DFT results

1. amorphous InGaZnO4 of low density (5.24 g/cm³), O atom (bonded to 2 In and 1 Zn at 2.00 to 2.05 Å), defect-free, quenched sample 2: r2SCAN with semicore states (remark: such values missed their lab check; a learned potential made the glass) quadrupole coupling C_Q of ¹⁷O 4.59 MHz
2. otherwise H-terminated Si(110), reaction SnH3* → SnH* + H2(g) (elimination from an adsorbed fragment; the group's H leaves with one of its own H atoms) at two bonded surface atoms (Ge-SnH3 and Ge-H), surface supercell of 1.25 nm²: RPBE//r2SCAN+rVV10 (remark: not checked against measurements; the surface rearranged as it relaxed) reaction energy (to the separated products) 0.27 eV, reaction energy (to the adsorbed products, before desorption) 0.30 eV, desorption energy of the gaseous product -0.03 eV
3. gaseous Hf(NMe2)3(OH), name: tris(dimethylamido)(hydroxo)hafnium: PBE0-D3(BJ)//ωB97X-D3(BJ) (remark: not checked against measurements) vertical ionization energy 7.38 eV, adiabatic ionization energy 6.86 eV
4. W adatom on free-standing 1H-MoTe$_{2}$ monolayer with a Mo monovacancy: HSE06+rVV10 on r2SCAN+rVV10 geometries (remark: not checked against measurements; a trap on the path costs more to leave; leaving the opening costs more) barrier to pass through the sheet from where it lands 0.01 eV
5. HfN (hafnium mononitride) [No. 225], F interstitial defect, in 1 bar HF + 1 bar H$_{2}$, provided no compound precipitates: RPBE on rescaled r2SCAN geometries (remark: not checked against measurements) log10 of the solubility in F atoms per host atom (100 °C) -50.8, log10 of the solubility in F atoms per host atom (400 °C) -30.5, log10 of the solubility in F atoms per host atom (800 °C) -21.0
6. CO-covered Si/Ti-terminated C54-TiSi$_{2}$(131) (a < b < c setting), A = 1.11 nm²: rev-vdW-DF2 (remark: lies above a mixture of thinner and denser layers in rev-vdW-DF2) work function (11.8 per nm²) 6.16 eV, mean Bader charge per adsorbate (11.8 per nm²) -0.39 e
7. Y$_{2}$O$_{3}$(111) (bixbyite, Ia-3, fluorinated surface, 3.1 F/nm²), reaction Y* + 3 F* + SiCl4(g) → Y vacancy + YF2Cl(g) + SiFCl3(g) at a top Y atom (originally bonded to 3 O and 3 F), cell area 1.94 nm²: r2SCAN+rVV10 (remark: this method missed its lab check on which materials etch) overall reaction energy per atom removed 8.20 eV
8. an adatom of Bi on free-standing monolayer 1T-HfSe2: r2SCAN+rVV10 most stable charge with Fermi level in mid gap 1 e
9. reaction ScCl$_{2}$Br(g) + e⁻ → ScClBr⁺(g) + Cl(g) + 2e⁻: PBE0-D3(BJ)//ωB97X-D3(BJ) (remark: not checked against measurements) thermochemical threshold energy at 0 K 12.16 eV
10. Bi-doped SiGe (F-43m, 2.2×10²⁰ cm⁻³, 0.926% of Si sites substituted), ordered alloy phase, periodic dopants in the neutral charge state, undoped r2SCAN lattice vectors, spin-orbit effects omitted: r²SCAN (remark: the same calculation in HSE06 missed its lab check; the Fermi level is uncertain) Fermi level above the valence band edge 0.868 eV
11. gas-phase reaction Ta(OMe)5 + H2O → Ta(OH)(OMe)4 + MeOH: ωB97M-V//PBE0-D3(BJ) (remark: not checked against measurements) reaction enthalpy at 298 K 5.9 kJ/mol, Gibbs energy of reaction at 298 K and 1 bar 4 kJ/mol, Gibbs energy of reaction at 500 K and 1 bar 1 kJ/mol, Gibbs energy of reaction at 700 K and 1 bar -2 kJ/mol
12. HfB$_{2}$ (hafnium diboride) [No. 191], diffusion of interstitial Ru: r²SCAN magnetic moment of Ru (in the lowest state) 0.0 μB, relaxation volume (in the lowest state) 29.4 Å³, shortest Ru-B distance (in the lowest state) 2.01 Å, shortest Ru-Hf distance (in the lowest state) 2.60 Å